Simulation summary

1. YGd3O6 (R-3, No. 148): r2SCAN mass per unit volume 7.00 g/cm3, E_compound − E_competing phases 15 meV atom⁻¹, cohesive energy per atom 7.07 eV/atom